| Formula | Symmetry | Case | Theory | Remark | Result |
|---|---|---|---|---|---|
| baddeleyite (zirconia) | - | defect pair of O-site N and Zr-site Al (N_O–Al_Zr), charge -1, spin 1/2, on the O site with 3 Zr at a mean 2.09 Å, about C1 symmetry, nucleus: Zr with 6 O at 2.05 to 2.31 Å and 1 N at 2.22 Å, 2.22 Å from the atom with the most spin | r²SCAN on HSE06 geometries | this charge is never the stable one | e²qQ/h (⁹¹Zr) -24.2 MHz; spin-up minus spin-down electron count in the atom's Voronoi cell -0.009 electrons |
| HZO | Pc | defect pair of a vacancy on the O sublattice and Hf-site W (V_O–W_Hf), polar orthorhombic phase, Hf and Zr in alternate (001) planes, charge -1, spin 1/2, on the O site with 1 Hf and 2 Zr at a mean 2.11 Å, about C1 symmetry, nucleus: Zr with 7 O at 2.03 to 2.32 Å, 3.44 Å from the atom with the most spin | DD-PBE0 on HSE06 geometries | not checked against measurements; this charge is never the stable one; the ground state is unsure | e²qQ/h (⁹¹Zr) -25.8 MHz |